Relaxed structures from a DFT study of the etch step *RuOCl + *Cl → RuOCl2(g) (the Ru is an adatom, and takes Cl from the terrace) on Ru(10-10) with 1.1 Cl per nm² on its terrace

They can include metastable forms and reference structures, such as a clean host or a free molecule. Learned potentials proposed many of the starting structures, and made any amorphous part.

A slab (Cl2ORu65), relaxed in r2SCAN+rVV10 with the first 32 atoms held:
68
Lattice="10.788 0 0 -5.394 8.5036 0 0 0 22.5" pbc="T T F"
Ru 0 1.063 6
Ru 2.697 1.063 6
Ru 5.394 1.063 6
Ru 8.091 1.063 6
Ru -2.697 5.315 6
Ru 0 5.315 6
Ru 2.697 5.315 6
Ru 5.394 5.315 6
Ru -1.349 3.189 6.779
Ru 1.349 3.189 6.779
Ru 4.046 3.189 6.779
Ru 6.743 3.189 6.779
Ru -4.045 7.441 6.779
Ru -1.348 7.441 6.779
Ru 1.349 7.441 6.779
Ru 4.046 7.441 6.779
Ru 1.349 1.063 8.336
Ru 4.045 1.063 8.336
Ru 6.743 1.063 8.336
Ru 9.44 1.063 8.336
Ru -1.349 5.315 8.336
Ru 1.349 5.315 8.336
Ru 4.046 5.315 8.336
Ru 6.743 5.315 8.336
Ru 0 3.189 9.114
Ru 2.697 3.189 9.114
Ru 5.394 3.189 9.114
Ru 8.091 3.189 9.114
Ru -2.697 7.441 9.114
Ru 0 7.441 9.114
Ru 2.697 7.441 9.114
Ru 5.394 7.441 9.114
Ru 0.007 1.054 10.71
Ru 2.695 1.061 10.708
Ru 5.391 1.065 10.706
Ru 8.092 1.06 10.7
Ru -2.699 5.327 10.711
Ru -0.019 5.321 10.68
Ru 2.696 5.318 10.688
Ru 5.406 5.314 10.684
Ru 4.054 7.43 11.446
Ru -1.347 3.184 11.478
Ru 1.341 3.198 11.47
Ru 4.049 3.195 11.488
Ru 6.738 3.191 11.471
Ru -4.048 7.44 11.493
Ru -1.342 7.438 11.453
Ru 1.341 7.443 11.466
Ru 4.05 1.004 13
Ru 9.438 1.023 13.01
Ru 1.358 1.088 12.997
Ru 6.728 1.086 12.998
Ru -1.348 5.347 13.008
Ru 1.351 5.296 12.971
Ru 6.73 5.287 12.997
Ru 4.056 5.36 13.02
Ru -0.034 3.189 13.692
Ru 2.687 3.221 13.733
Ru 5.395 3.172 13.726
Ru 8.105 3.182 13.674
Ru -2.702 7.449 13.749
Ru 0.044 7.407 13.818
Ru 5.426 7.447 13.766
Ru 2.692 7.463 13.763
Ru 2.566 5.382 15.177
O 1.429 6.977 15.269
Cl -4.02 7.413 15.742
Cl 3.933 3.517 15.811

A slab (Cl2ORu65, net moment 0.9 μB), relaxed in r2SCAN+rVV10 with the first 32 atoms held:
68
Lattice="10.788 0 0 -5.394 8.5036 0 0 0 22.5" pbc="T T F"
Ru 0 1.063 6
Ru 2.697 1.063 6
Ru 5.394 1.063 6
Ru 8.091 1.063 6
Ru -2.697 5.315 6
Ru 0 5.315 6
Ru 2.697 5.315 6
Ru 5.394 5.315 6
Ru -1.349 3.189 6.779
Ru 1.349 3.189 6.779
Ru 4.046 3.189 6.779
Ru 6.743 3.189 6.779
Ru -4.045 7.441 6.779
Ru -1.348 7.441 6.779
Ru 1.349 7.441 6.779
Ru 4.046 7.441 6.779
Ru 1.349 1.063 8.336
Ru 4.045 1.063 8.336
Ru 6.743 1.063 8.336
Ru 9.44 1.063 8.336
Ru -1.349 5.315 8.336
Ru 1.349 5.315 8.336
Ru 4.046 5.315 8.336
Ru 6.743 5.315 8.336
Ru 0 3.189 9.114
Ru 2.697 3.189 9.114
Ru 5.394 3.189 9.114
Ru 8.091 3.189 9.114
Ru -2.697 7.441 9.114
Ru 0 7.441 9.114
Ru 2.697 7.441 9.114
Ru 5.394 7.441 9.114
Ru 0.006 1.055 10.706
Ru 2.696 1.062 10.707
Ru 5.39 1.063 10.704
Ru 8.091 1.06 10.699
Ru -2.7 5.326 10.709
Ru -0.019 5.321 10.677
Ru 2.696 5.319 10.687
Ru 5.406 5.314 10.681
Ru 4.056 7.43 11.448
Ru -1.347 3.184 11.478
Ru 1.341 3.198 11.469
Ru 4.048 3.196 11.487
Ru 6.736 3.19 11.47
Ru -4.049 7.441 11.491
Ru -1.341 7.438 11.453
Ru 1.341 7.442 11.466
Ru 4.052 1.012 12.997
Ru 9.437 1.025 13.003
Ru 1.358 1.088 12.992
Ru 6.726 1.082 12.995
Ru -1.347 5.343 13.002
Ru 1.352 5.296 12.97
Ru 6.731 5.289 12.99
Ru 4.053 5.356 13.018
Ru -0.035 3.19 13.697
Ru 2.686 3.218 13.733
Ru 5.393 3.174 13.73
Ru 8.101 3.184 13.678
Ru -2.701 7.446 13.745
Ru 0.041 7.401 13.82
Ru 5.426 7.448 13.765
Ru 2.692 7.465 13.761
Ru 2.565 5.382 15.176
O 1.436 6.981 15.271
Cl -4.017 7.409 15.743
Cl 3.931 3.518 15.811

A slab (Cl2ORu65), relaxed in r2SCAN+rVV10 with the first 32 atoms held:
68
Lattice="10.788 0 0 -5.394 8.5036 0 0 0 22.5" pbc="T T F"
Ru 0 1.063 6
Ru 2.697 1.063 6
Ru 5.394 1.063 6
Ru 8.091 1.063 6
Ru -2.697 5.315 6
Ru 0 5.315 6
Ru 2.697 5.315 6
Ru 5.394 5.315 6
Ru -1.349 3.189 6.779
Ru 1.349 3.189 6.779
Ru 4.046 3.189 6.779
Ru 6.743 3.189 6.779
Ru -4.045 7.441 6.779
Ru -1.348 7.441 6.779
Ru 1.349 7.441 6.779
Ru 4.046 7.441 6.779
Ru 1.349 1.063 8.336
Ru 4.045 1.063 8.336
Ru 6.743 1.063 8.336
Ru 9.44 1.063 8.336
Ru -1.349 5.315 8.336
Ru 1.349 5.315 8.336
Ru 4.046 5.315 8.336
Ru 6.743 5.315 8.336
Ru 0 3.189 9.114
Ru 2.697 3.189 9.114
Ru 5.394 3.189 9.114
Ru 8.091 3.189 9.114
Ru -2.697 7.441 9.114
Ru 0 7.441 9.114
Ru 2.697 7.441 9.114
Ru 5.394 7.441 9.114
Ru 0.003 1.053 10.712
Ru 2.697 1.063 10.709
Ru 5.387 1.064 10.705
Ru 8.094 1.06 10.701
Ru -2.696 5.324 10.708
Ru -0.017 5.308 10.682
Ru 2.697 5.317 10.689
Ru 5.409 5.326 10.679
Ru -1.346 3.194 11.479
Ru 1.344 3.199 11.48
Ru 4.053 3.199 11.478
Ru 6.741 3.184 11.478
Ru -4.046 7.435 11.485
Ru -1.338 7.443 11.465
Ru 1.332 7.433 11.453
Ru 4.042 7.437 11.461
Ru 6.754 1.044 13.011
Ru 1.338 1.052 12.985
Ru 4.04 1.052 13.005
Ru 9.463 1.071 13.001
Ru -1.343 5.338 13.006
Ru 1.343 5.338 13.008
Ru 4.043 5.311 12.984
Ru 6.732 5.302 13.001
Ru -0.009 3.174 13.723
Ru 2.709 3.21 13.735
Ru 5.424 3.184 13.697
Ru 8.084 3.188 13.675
Ru -2.701 7.446 13.734
Ru 0.02 7.441 13.71
Ru 2.657 7.473 13.762
Ru 5.421 7.399 13.896
Ru 2.777 5.387 15.173
O 3.863 6.999 15.27
Cl 1.458 3.49 15.812
Cl -3.858 7.59 15.787

A slab (Cl2ORu65, net moment 0.6 μB), relaxed in r2SCAN+rVV10 with the first 32 atoms held:
68
Lattice="10.788 0 0 -5.394 8.5036 0 0 0 22.5" pbc="T T F"
Ru 0 1.063 6
Ru 2.697 1.063 6
Ru 5.394 1.063 6
Ru 8.091 1.063 6
Ru -2.697 5.315 6
Ru 0 5.315 6
Ru 2.697 5.315 6
Ru 5.394 5.315 6
Ru -1.349 3.189 6.779
Ru 1.349 3.189 6.779
Ru 4.046 3.189 6.779
Ru 6.743 3.189 6.779
Ru -4.045 7.441 6.779
Ru -1.348 7.441 6.779
Ru 1.349 7.441 6.779
Ru 4.046 7.441 6.779
Ru 1.349 1.063 8.336
Ru 4.045 1.063 8.336
Ru 6.743 1.063 8.336
Ru 9.44 1.063 8.336
Ru -1.349 5.315 8.336
Ru 1.349 5.315 8.336
Ru 4.046 5.315 8.336
Ru 6.743 5.315 8.336
Ru 0 3.189 9.114
Ru 2.697 3.189 9.114
Ru 5.394 3.189 9.114
Ru 8.091 3.189 9.114
Ru -2.697 7.441 9.114
Ru 0 7.441 9.114
Ru 2.697 7.441 9.114
Ru 5.394 7.441 9.114
Ru 0.003 1.054 10.709
Ru 2.696 1.063 10.707
Ru 5.387 1.063 10.703
Ru 8.094 1.059 10.7
Ru -2.697 5.324 10.705
Ru -0.017 5.308 10.68
Ru 2.697 5.317 10.688
Ru 5.408 5.326 10.677
Ru -1.345 3.193 11.478
Ru 1.344 3.199 11.48
Ru 4.052 3.198 11.476
Ru 6.74 3.184 11.477
Ru -4.047 7.435 11.484
Ru -1.338 7.441 11.465
Ru 1.33 7.432 11.451
Ru 4.043 7.436 11.462
Ru 6.755 1.043 13.004
Ru 1.337 1.053 12.983
Ru 4.04 1.055 13
Ru 9.464 1.067 12.997
Ru -1.342 5.333 13
Ru 1.345 5.336 13.006
Ru 4.043 5.31 12.984
Ru 6.731 5.305 12.995
Ru -0.008 3.18 13.727
Ru 2.709 3.207 13.734
Ru 5.422 3.18 13.702
Ru 8.085 3.191 13.679
Ru -2.703 7.441 13.731
Ru 0.017 7.44 13.714
Ru 2.662 7.475 13.76
Ru 5.419 7.4 13.897
Ru 2.778 5.386 15.173
O 3.86 6.999 15.272
Cl 1.463 3.487 15.814
Cl -3.856 7.586 15.789

A slab (Cl2ORu65), relaxed in r2SCAN+rVV10 with the first 32 atoms held:
68
Lattice="10.788 0 0 -5.394 8.5036 0 0 0 22.5" pbc="T T F"
Ru 0 1.063 6
Ru 2.697 1.063 6
Ru 5.394 1.063 6
Ru 8.091 1.063 6
Ru -2.697 5.315 6
Ru 0 5.315 6
Ru 2.697 5.315 6
Ru 5.394 5.315 6
Ru -1.349 3.189 6.779
Ru 1.349 3.189 6.779
Ru 4.046 3.189 6.779
Ru 6.743 3.189 6.779
Ru -4.045 7.441 6.779
Ru -1.348 7.441 6.779
Ru 1.349 7.441 6.779
Ru 4.046 7.441 6.779
Ru 1.349 1.063 8.336
Ru 4.045 1.063 8.336
Ru 6.743 1.063 8.336
Ru 9.44 1.063 8.336
Ru -1.349 5.315 8.336
Ru 1.349 5.315 8.336
Ru 4.046 5.315 8.336
Ru 6.743 5.315 8.336
Ru 0 3.189 9.114
Ru 2.697 3.189 9.114
Ru 5.394 3.189 9.114
Ru 8.091 3.189 9.114
Ru -2.697 7.441 9.114
Ru 0 7.441 9.114
Ru 2.697 7.441 9.114
Ru 5.394 7.441 9.114
Ru -0.003 1.056 10.708
Ru 2.697 1.058 10.702
Ru 5.395 1.061 10.706
Ru 8.093 1.058 10.706
Ru -2.695 5.322 10.711
Ru -0.013 5.322 10.686
Ru 2.702 5.313 10.689
Ru 5.411 5.316 10.676
Ru -1.346 3.189 11.475
Ru 1.333 3.201 11.451
Ru 4.055 3.185 11.457
Ru 6.742 3.187 11.456
Ru -4.048 7.444 11.497
Ru -1.334 7.433 11.47
Ru 1.347 7.433 11.494
Ru 4.048 7.437 11.467
Ru 4.053 1.025 12.992
Ru 9.436 1.047 13.011
Ru 1.357 1.104 12.995
Ru 6.73 1.103 13.006
Ru -1.341 5.33 13.012
Ru 1.345 5.291 13.02
Ru 4.047 5.35 12.97
Ru 6.738 5.277 12.994
Ru -0.02 3.189 13.695
Ru 8.085 3.184 13.684
Ru 2.694 7.417 13.746
Ru -2.713 7.452 13.733
Ru 0.018 7.457 13.74
Ru 2.687 3.169 13.752
Ru 5.374 3.225 13.808
Ru 5.436 7.448 13.756
O 3.982 3.646 15.243
Ru 2.841 5.237 15.176
Cl -4.014 7.392 15.738
Cl 1.474 7.099 15.825

A slab (Cl2ORu65, net moment 0.8 μB), relaxed in r2SCAN+rVV10 with the first 32 atoms held:
68
Lattice="10.788 0 0 -5.394 8.5036 0 0 0 22.5" pbc="T T F"
Ru 0 1.063 6
Ru 2.697 1.063 6
Ru 5.394 1.063 6
Ru 8.091 1.063 6
Ru -2.697 5.315 6
Ru 0 5.315 6
Ru 2.697 5.315 6
Ru 5.394 5.315 6
Ru -1.349 3.189 6.779
Ru 1.349 3.189 6.779
Ru 4.046 3.189 6.779
Ru 6.743 3.189 6.779
Ru -4.045 7.441 6.779
Ru -1.348 7.441 6.779
Ru 1.349 7.441 6.779
Ru 4.046 7.441 6.779
Ru 1.349 1.063 8.336
Ru 4.045 1.063 8.336
Ru 6.743 1.063 8.336
Ru 9.44 1.063 8.336
Ru -1.349 5.315 8.336
Ru 1.349 5.315 8.336
Ru 4.046 5.315 8.336
Ru 6.743 5.315 8.336
Ru 0 3.189 9.114
Ru 2.697 3.189 9.114
Ru 5.394 3.189 9.114
Ru 8.091 3.189 9.114
Ru -2.697 7.441 9.114
Ru 0 7.441 9.114
Ru 2.697 7.441 9.114
Ru 5.394 7.441 9.114
Ru -0.004 1.056 10.705
Ru 2.698 1.059 10.7
Ru 5.394 1.061 10.704
Ru 8.092 1.058 10.705
Ru -2.696 5.32 10.709
Ru -0.014 5.321 10.684
Ru 2.702 5.313 10.688
Ru 5.41 5.316 10.674
Ru 1.334 3.202 11.449
Ru -1.346 3.189 11.474
Ru 4.053 3.187 11.457
Ru 6.741 3.188 11.456
Ru -4.048 7.445 11.495
Ru -1.335 7.435 11.471
Ru 1.346 7.432 11.493
Ru 4.049 7.437 11.468
Ru 4.056 1.033 12.987
Ru 9.434 1.049 13.005
Ru 1.357 1.104 12.988
Ru 6.728 1.099 13.003
Ru -1.342 5.327 13.006
Ru 1.347 5.29 13.017
Ru 4.046 5.347 12.97
Ru 6.736 5.28 12.99
Ru -0.02 3.19 13.701
Ru 8.082 3.186 13.685
Ru -2.712 7.445 13.732
Ru 2.695 7.417 13.744
Ru 0.017 7.45 13.742
Ru 2.686 3.165 13.752
Ru 5.374 3.225 13.811
Ru 5.435 7.449 13.756
O 3.974 3.641 15.245
Ru 2.837 5.235 15.176
Cl -4.011 7.45 15.743
Cl 1.48 7.103 15.827

A slab (Cl2ORu65, net moment 0.7 μB), relaxed in r2SCAN+rVV10 with the first 32 atoms held:
68
Lattice="10.788 0 0 -5.394 8.5036 0 0 0 22.5" pbc="T T F"
Ru 0 1.063 6
Ru 2.697 1.063 6
Ru 5.394 1.063 6
Ru 8.091 1.063 6
Ru -2.697 5.315 6
Ru 0 5.315 6
Ru 2.697 5.315 6
Ru 5.394 5.315 6
Ru -1.349 3.189 6.779
Ru 1.349 3.189 6.779
Ru 4.046 3.189 6.779
Ru 6.743 3.189 6.779
Ru -4.045 7.441 6.779
Ru -1.348 7.441 6.779
Ru 1.349 7.441 6.779
Ru 4.046 7.441 6.779
Ru 1.349 1.063 8.336
Ru 4.045 1.063 8.336
Ru 6.743 1.063 8.336
Ru 9.44 1.063 8.336
Ru -1.349 5.315 8.336
Ru 1.349 5.315 8.336
Ru 4.046 5.315 8.336
Ru 6.743 5.315 8.336
Ru 0 3.189 9.114
Ru 2.697 3.189 9.114
Ru 5.394 3.189 9.114
Ru 8.091 3.189 9.114
Ru -2.697 7.441 9.114
Ru 0 7.441 9.114
Ru 2.697 7.441 9.114
Ru 5.394 7.441 9.114
Ru -0.003 1.056 10.705
Ru 2.698 1.059 10.7
Ru 5.394 1.061 10.704
Ru 8.093 1.059 10.705
Ru -2.696 5.321 10.709
Ru -0.013 5.321 10.684
Ru 2.702 5.314 10.688
Ru 5.411 5.315 10.674
Ru 1.334 3.202 11.449
Ru -1.345 3.189 11.474
Ru 4.054 3.187 11.457
Ru 6.741 3.188 11.456
Ru -4.048 7.445 11.495
Ru -1.335 7.435 11.471
Ru 1.346 7.432 11.494
Ru 4.049 7.437 11.468
Ru 4.057 1.033 12.987
Ru 9.434 1.049 13.005
Ru 1.357 1.105 12.988
Ru 6.728 1.099 13.003
Ru -1.341 5.327 13.005
Ru 1.348 5.29 13.017
Ru 4.047 5.347 12.969
Ru 6.736 5.28 12.991
Ru -0.02 3.19 13.701
Ru 8.082 3.186 13.686
Ru -2.712 7.444 13.731
Ru 2.694 7.417 13.745
Ru 0.017 7.45 13.741
Ru 2.687 3.165 13.751
Ru 5.374 3.226 13.811
Ru 5.435 7.448 13.758
O 3.974 3.641 15.245
Ru 2.838 5.235 15.176
Cl -4.006 7.49 15.741
Cl 1.479 7.103 15.828

A slab (Cl2ORu65, net moment 0.5 μB), relaxed in r2SCAN+rVV10 with the first 32 atoms held:
68
Lattice="10.788 0 0 -5.394 8.5036 0 0 0 22.5" pbc="T T F"
Ru 0 1.063 6
Ru 2.697 1.063 6
Ru 5.394 1.063 6
Ru 8.091 1.063 6
Ru -2.697 5.315 6
Ru 0 5.315 6
Ru 2.697 5.315 6
Ru 5.394 5.315 6
Ru -1.349 3.189 6.779
Ru 1.349 3.189 6.779
Ru 4.046 3.189 6.779
Ru 6.743 3.189 6.779
Ru -4.045 7.441 6.779
Ru -1.348 7.441 6.779
Ru 1.349 7.441 6.779
Ru 4.046 7.441 6.779
Ru 1.349 1.063 8.336
Ru 4.045 1.063 8.336
Ru 6.743 1.063 8.336
Ru 9.44 1.063 8.336
Ru -1.349 5.315 8.336
Ru 1.349 5.315 8.336
Ru 4.046 5.315 8.336
Ru 6.743 5.315 8.336
Ru 0 3.189 9.114
Ru 2.697 3.189 9.114
Ru 5.394 3.189 9.114
Ru 8.091 3.189 9.114
Ru -2.697 7.441 9.114
Ru 0 7.441 9.114
Ru 2.697 7.441 9.114
Ru 5.394 7.441 9.114
Ru 0 1.068 10.703
Ru 2.698 1.065 10.703
Ru 5.391 1.064 10.703
Ru 8.09 1.059 10.704
Ru -2.697 5.316 10.71
Ru -0.014 5.306 10.679
Ru 2.7 5.317 10.692
Ru 5.41 5.314 10.673
Ru -1.35 3.198 11.478
Ru 1.347 3.203 11.494
Ru 4.059 3.19 11.471
Ru 6.742 3.186 11.481
Ru -4.047 7.443 11.456
Ru -1.344 7.441 11.475
Ru 1.332 7.435 11.46
Ru 4.056 7.446 11.456
Ru 1.333 1.031 12.995
Ru 4.039 1.068 12.999
Ru 6.753 1.052 13.013
Ru 9.455 1.083 12.992
Ru -1.331 5.319 13.007
Ru 1.344 5.347 13.027
Ru 4.042 5.3 12.95
Ru 6.738 5.326 12.995
Ru -0.005 3.186 13.74
Ru 2.688 3.192 13.711
Ru 8.1 3.19 13.696
Ru -2.714 7.435 13.689
Ru -0.01 7.449 13.711
Ru 5.404 3.174 13.776
Ru 2.662 7.446 13.776
Ru 5.399 7.403 13.805
Ru 2.926 5.352 15.196
O 4.006 6.993 15.217
Cl 1.432 3.519 15.792
Cl 4.918 3.974 15.975

A slab (Cl2ORu65), relaxed in r2SCAN+rVV10 with the first 32 atoms held:
68
Lattice="10.788 0 0 -5.394 8.5036 0 0 0 22.5" pbc="T T F"
Ru 0 1.063 6
Ru 2.697 1.063 6
Ru 5.394 1.063 6
Ru 8.091 1.063 6
Ru -2.697 5.315 6
Ru 0 5.315 6
Ru 2.697 5.315 6
Ru 5.394 5.315 6
Ru -1.349 3.189 6.779
Ru 1.349 3.189 6.779
Ru 4.046 3.189 6.779
Ru 6.743 3.189 6.779
Ru -4.045 7.441 6.779
Ru -1.348 7.441 6.779
Ru 1.349 7.441 6.779
Ru 4.046 7.441 6.779
Ru 1.349 1.063 8.336
Ru 4.045 1.063 8.336
Ru 6.743 1.063 8.336
Ru 9.44 1.063 8.336
Ru -1.349 5.315 8.336
Ru 1.349 5.315 8.336
Ru 4.046 5.315 8.336
Ru 6.743 5.315 8.336
Ru 0 3.189 9.114
Ru 2.697 3.189 9.114
Ru 5.394 3.189 9.114
Ru 8.091 3.189 9.114
Ru -2.697 7.441 9.114
Ru 0 7.441 9.114
Ru 2.697 7.441 9.114
Ru 5.394 7.441 9.114
Ru -0.002 1.065 10.703
Ru 2.696 1.064 10.699
Ru 5.4 1.066 10.7
Ru 8.091 1.056 10.708
Ru -2.7 5.313 10.708
Ru -0.014 5.305 10.675
Ru 2.698 5.313 10.693
Ru 5.405 5.316 10.684
Ru -1.352 3.195 11.465
Ru 1.347 3.191 11.476
Ru 4.07 3.195 11.453
Ru 6.741 3.19 11.47
Ru -4.052 7.436 11.471
Ru -1.344 7.445 11.479
Ru 1.336 7.44 11.473
Ru 4.052 7.438 11.487
Ru 1.324 1.041 12.99
Ru 4.041 1.08 12.994
Ru 6.745 1.076 13.007
Ru 9.453 1.104 12.999
Ru -1.343 5.308 13.006
Ru 1.348 5.348 12.974
Ru 4.04 5.296 12.994
Ru 6.73 5.313 13.001
Ru 2.686 3.13 13.739
Ru 8.115 3.193 13.703
Ru -2.689 7.439 13.686
Ru 2.683 7.417 13.744
Ru 5.396 7.446 13.732
Ru -0.024 7.451 13.712
Ru 0.003 3.24 13.821
Ru 5.395 3.185 13.773
O 1.397 3.662 15.23
Ru 2.61 5.238 15.196
Cl 3.941 7.172 15.801
Cl 4.588 3.726 15.955

A slab (Cl2ORu65, net moment 0.1 μB), relaxed in r2SCAN+rVV10 with the first 32 atoms held:
68
Lattice="10.788 0 0 -5.394 8.5036 0 0 0 22.5" pbc="T T F"
Ru 0 1.063 6
Ru 2.697 1.063 6
Ru 5.394 1.063 6
Ru 8.091 1.063 6
Ru -2.697 5.315 6
Ru 0 5.315 6
Ru 2.697 5.315 6
Ru 5.394 5.315 6
Ru -1.349 3.189 6.779
Ru 1.349 3.189 6.779
Ru 4.046 3.189 6.779
Ru 6.743 3.189 6.779
Ru -4.045 7.441 6.779
Ru -1.348 7.441 6.779
Ru 1.349 7.441 6.779
Ru 4.046 7.441 6.779
Ru 1.349 1.063 8.336
Ru 4.045 1.063 8.336
Ru 6.743 1.063 8.336
Ru 9.44 1.063 8.336
Ru -1.349 5.315 8.336
Ru 1.349 5.315 8.336
Ru 4.046 5.315 8.336
Ru 6.743 5.315 8.336
Ru 0 3.189 9.114
Ru 2.697 3.189 9.114
Ru 5.394 3.189 9.114
Ru 8.091 3.189 9.114
Ru -2.697 7.441 9.114
Ru 0 7.441 9.114
Ru 2.697 7.441 9.114
Ru 5.394 7.441 9.114
Ru 0.003 1.06 10.703
Ru 2.697 1.07 10.708
Ru 5.388 1.059 10.7
Ru 8.091 1.062 10.699
Ru -2.694 5.316 10.708
Ru -0.011 5.313 10.684
Ru 2.696 5.316 10.692
Ru 5.408 5.324 10.675
Ru -1.342 3.193 11.471
Ru 1.341 3.192 11.487
Ru 4.058 3.189 11.472
Ru 6.738 3.184 11.479
Ru -4.041 7.434 11.464
Ru -1.348 7.439 11.47
Ru 1.325 7.434 11.453
Ru 4.047 7.439 11.475
Ru 1.335 1.023 13
Ru 6.748 1.047 12.993
Ru 4.044 1.05 13.007
Ru 9.463 1.085 12.989
Ru -1.335 5.317 13
Ru 1.355 5.332 12.995
Ru 4.046 5.283 12.972
Ru 6.738 5.322 13.006
Ru -0.002 3.183 13.732
Ru 2.713 3.211 13.743
Ru 5.419 3.177 13.711
Ru 8.083 3.191 13.685
Ru -2.722 7.437 13.702
Ru 2.708 7.499 13.74
Ru 0.001 7.443 13.773
Ru 5.393 7.388 13.821
Ru 2.786 5.388 15.196
O 4.001 6.963 15.229
Cl 1.456 3.454 15.801
Cl 0.82 6.912 15.954
